Computed values

compound  space group  case  method  result  measured
silver bismuth ditelluride (AgBiTe2)  R-3m  -  PBEsol  near-Fermi-level density of states (DOS, window half-width ≈ 0.2 eV) 0.200 states/eV per atom; mean magnitude of the group velocity on the Fermi surface 5.476 10⁵ m/s; VRH shear modulus G 20.54 GPa; Young's modulus (Voigt–Reuss–Hill average) 55.20 GPa; elastic constant C11 86.65 GPa; elastic constant C12 43.03 GPa  -
MoHf3N4  P-6m2  -  r2SCAN  near-Fermi-level density of states (DOS, window half-width ≈ 0.2 eV) 0.489 states/eV per atom; VRH shear modulus G 129.2 GPa; Young's modulus (Voigt–Reuss–Hill average) 337.1 GPa; elastic constant C11 514.0 GPa; elastic constant C12 172.4 GPa; elastic constant C13 169.4 GPa  -
Ni2ZrSi2  I4/mmm  -  WC  near-Fermi-level density of states (DOS, window half-width ≈ 0.2 eV) 0.586 states/eV per atom  -
B11 AgTi  P4/nmm  -  PBEsol  near-Fermi-level density of states (DOS, window half-width ≈ 0.2 eV) 0.466 states/eV per atom; intraband plasma frequency ωp (isotropic average) 4.356 eV; Drude ħω_p (ab-plane component) 4.712 eV; ωp ∥ c 3.538 eV; direction-averaged ρλ 17.22 10⁻¹⁶ Ω m²; ρλ figure of merit for basal-plane transport 16.38 10⁻¹⁶ Ω m²  -
AlRu2Ni  F-43m  -  r2SCAN  near-Fermi-level density of states (DOS, window half-width ≈ 0.2 eV) 1.185 states/eV per atom; mean magnitude of the group velocity on the Fermi surface 1.629 10⁵ m/s  -
rock-salt zirconium(III) nitride  -  -  LDA  near-Fermi-level density of states (DOS, window half-width ≈ 0.2 eV) 0.317 states/eV per atom; mean magnitude of the group velocity on the Fermi surface 10.59 10⁵ m/s  -
IrO2  P42/mnm  -2.4% biaxial strain in the (001) plane  PBEsol  near-Fermi-level density of states (DOS, window half-width ≈ 0.2 eV) 0.450 states/eV per atom; intraband plasma frequency ωp (isotropic average) 4.070 eV; Drude ħω_p (ab-plane component) 4.329 eV; ωp ∥ c 3.494 eV; direction-averaged ρλ 11.57 10⁻¹⁶ Ω m²; ρλ figure of merit for basal-plane transport 10.62 10⁻¹⁶ Ω m²  -
AgAl3  P4/mmm  -  PBE  near-Fermi-level density of states (DOS, window half-width ≈ 0.2 eV) 0.366 states/eV per atom  -
fcc Ca  Fm-3m  -  PBEsol  near-Fermi-level density of states (DOS, window half-width ≈ 0.2 eV) 1.245 states/eV per atom; mean magnitude of the group velocity on the Fermi surface 3.505 10⁵ m/s; intraband plasma frequency ωp (isotropic average) 4.099 eV; direction-averaged ρλ 11.93 10⁻¹⁶ Ω m²  -
gamma-SnCu3  -  -  PBEsol  near-Fermi-level density of states (DOS, window half-width ≈ 0.2 eV) 0.211 states/eV per atom; mean magnitude of the group velocity on the Fermi surface 12.42 10⁵ m/s; intraband plasma frequency ωp (isotropic average) 7.752 eV; direction-averaged ρλ 9.989 10⁻¹⁶ Ω m²  -
TiNbCAs  P4/mmm  -  PBEsol  near-Fermi-level density of states (DOS, window half-width ≈ 0.2 eV) 0.541 states/eV per atom; mean magnitude of the group velocity on the Fermi surface 5.514 10⁵ m/s; VRH shear modulus G 108.6 GPa; Young's modulus (Voigt–Reuss–Hill average) 274.6 GPa; elastic constant C11 352.1 GPa; elastic constant C12 174.6 GPa  -
silver subfluoride (Ag2F)  P-3m1  -1% uniaxial strain along [1-100]  RPBE  near-Fermi-level density of states (DOS, window half-width ≈ 0.2 eV) 0.130 states/eV per atom; intraband plasma frequency ωp (isotropic average) 4.408 eV; direction-averaged ρλ 25.01 10⁻¹⁶ Ω m²; strain energy per atom 0.185 meV/atom; stress along the uniaxial loading direction (positive for tension) -0.397 GPa  -
Cu2CdS2  I4/mmm  -  WC  near-Fermi-level density of states (DOS, window half-width ≈ 0.2 eV) 0.401 states/eV per atom  -
molybdenum monophosphide (MoP)  P-6m2  +1.5% equibiaxial strain in (10-10)  PBE  near-Fermi-level density of states (DOS, window half-width ≈ 0.2 eV) 0.406 states/eV per atom; mean magnitude of the group velocity on the Fermi surface 5.981 10⁵ m/s; intraband plasma frequency ωp (isotropic average) 5.319 eV; direction-averaged ρλ 11.41 10⁻¹⁶ Ω m²; strain energy per atom 8.725 meV/atom; mean in-plane stress (negative in compression) 6.504 GPa  -
L12 zirconium trialuminide  Pm-3m  -  PBEsol  near-Fermi-level density of states (DOS, window half-width ≈ 0.2 eV) 0.439 states/eV per atom; mean magnitude of the group velocity on the Fermi surface 7.509 10⁵ m/s; VRH shear modulus G 71.27 GPa; Young's modulus (Voigt–Reuss–Hill average) 175.6 GPa; elastic constant C11 189.4 GPa; elastic constant C12 69.26 GPa  ZrAl3 (phase not stated): Young's modulus = 196 GPa (phase of the measured sample not explicitly stated)
ε-titanium(II) hydride  I4/mmm  -  PBEsol  near-Fermi-level density of states (DOS, window half-width ≈ 0.2 eV) 0.384 states/eV per atom; intraband plasma frequency ωp (isotropic average) 3.180 eV; Drude ħω_p (ab-plane component) 3.143 eV; ωp ∥ c 3.252 eV; direction-averaged ρλ 15.00 10⁻¹⁶ Ω m²; ρλ figure of merit for basal-plane transport 15.38 10⁻¹⁶ Ω m²  -
CsCl-type InLa  Pm-3m  -  r2SCAN  near-Fermi-level density of states (DOS, window half-width ≈ 0.2 eV) 0.462 states/eV per atom; mean magnitude of the group velocity on the Fermi surface 4.192 10⁵ m/s  -
boron nitride (BN)  P-6m2  -  revPBE+D3(BJ)  near-Fermi-level density of states (DOS, window half-width ≈ 0.2 eV) 0.209 states/eV per atom; mean magnitude of the group velocity on the Fermi surface 8.874 10⁵ m/s; E − EZB 2557 meV/atom  -
B2 ruthenium monoaluminide  -  -1.6% [110] uniaxial strain  PBEsol  near-Fermi-level density of states (DOS, window half-width ≈ 0.2 eV) 0.762 states/eV per atom; mean magnitude of the group velocity on the Fermi surface 5.731 10⁵ m/s; intraband plasma frequency ωp (isotropic average) 7.964 eV; direction-averaged ρλ 5.450 10⁻¹⁶ Ω m²; strain energy per atom 3.363 meV/atom; stress along the uniaxial loading direction (positive for tension) -5.131 GPa  -
antifluorite Mg2Sn  Fm-3m  +2% biaxial strain in the (001) plane, other dimensions held  PBEsol  near-Fermi-level density of states (DOS, window half-width ≈ 0.2 eV) 0.095 states/eV per atom; strain energy per atom 6.260 meV/atom; mean in-plane stress (negative in compression) 1.859 GPa  -
TaAl3  Cmmm  on the lattice of TaW3  PBEsol  near-Fermi-level density of states (DOS, window half-width ≈ 0.2 eV) 0.457 states/eV per atom; mean magnitude of the group velocity on the Fermi surface 6.719 10⁵ m/s  -
ReTa  P4/nmm  -  LDA  near-Fermi-level density of states (DOS, window half-width ≈ 0.2 eV) 0.651 states/eV per atom; mean magnitude of the group velocity on the Fermi surface 3.947 10⁵ m/s  -
LaCu2  P6/mmm  -  LDA  near-Fermi-level density of states (DOS, window half-width ≈ 0.2 eV) 0.589 states/eV per atom; mean magnitude of the group velocity on the Fermi surface 5.552 10⁵ m/s  -
Hf2Ge  I4/mcm  under an applied pressure of 9 GPa  PBE  near-Fermi-level density of states (DOS, window half-width ≈ 0.2 eV) 0.374 states/eV per atom  -
CsS2  I4/mmm  -  PBEsol  near-Fermi-level density of states (DOS, window half-width ≈ 0.2 eV) 1.278 states/eV per atom; mean magnitude of the group velocity on the Fermi surface 2.272 10⁵ m/s; intraband plasma frequency ωp (isotropic average) 2.584 eV; Drude ħω_p (ab-plane component) 1.820 eV; ωp ∥ c 3.662 eV; direction-averaged ρλ 19.45 10⁻¹⁶ Ω m²  -
NiCuRu2  P3m1  -  PBE  near-Fermi-level density of states (DOS, window half-width ≈ 0.2 eV) 1.124 states/eV per atom; mean magnitude of the group velocity on the Fermi surface 3.077 10⁵ m/s  -
Ru2YSi2  I4/mmm  -  PBE  near-Fermi-level density of states (DOS, window half-width ≈ 0.2 eV) 0.500 states/eV per atom  -
D022-Ga3Ti  I4/mmm  +1% equibiaxial strain in (001)  LDA  near-Fermi-level density of states (DOS, window half-width ≈ 0.2 eV) 0.385 states/eV per atom; mean magnitude of the group velocity on the Fermi surface 5.208 10⁵ m/s; strain energy per atom 2.841 meV/atom; mean in-plane stress (negative in compression) 2.740 GPa  -
TaHfCN  P3m1  -  r2SCAN  near-Fermi-level density of states (DOS, window half-width ≈ 0.2 eV) 0.179 states/eV per atom; mean magnitude of the group velocity on the Fermi surface 4.929 10⁵ m/s  -
Al2RhTa  P4/mmm  -  PW91  near-Fermi-level density of states (DOS, window half-width ≈ 0.2 eV) 0.535 states/eV per atom; mean magnitude of the group velocity on the Fermi surface 4.884 10⁵ m/s; intraband plasma frequency ωp (isotropic average) 5.134 eV; Drude ħω_p (ab-plane component) 5.604 eV; ωp ∥ c 4.032 eV; direction-averaged ρλ 11.27 10⁻¹⁶ Ω m²  -
InCuAg2  P-6m2  -  PBEsol  near-Fermi-level density of states (DOS, window half-width ≈ 0.2 eV) 0.257 states/eV per atom; mean magnitude of the group velocity on the Fermi surface 10.54 10⁵ m/s; VRH shear modulus G 27.48 GPa; Young's modulus (Voigt–Reuss–Hill average) 75.41 GPa; elastic constant C11 133.5 GPa; elastic constant C12 91.16 GPa  -
gamma-titanium monoaluminide  -  -3% equibiaxial strain in (001)  r2SCAN  near-Fermi-level density of states (DOS, window half-width ≈ 0.2 eV) 0.816 states/eV per atom; mean magnitude of the group velocity on the Fermi surface 4.104 10⁵ m/s; intraband plasma frequency ωp (isotropic average) 5.262 eV; Drude ħω_p (ab-plane component) 5.493 eV; ωp ∥ c 4.766 eV; direction-averaged ρλ 8.550 10⁻¹⁶ Ω m²  -